First-principles data

HSE gives Sm3TlC [Pm-3m] a undoped Seebeck coefficient (300 K) of -6 μV/K, a undoped Seebeck coefficient (600 K) of 17 μV/K and a undoped Seebeck coefficient (900 K) of 23 μV/K.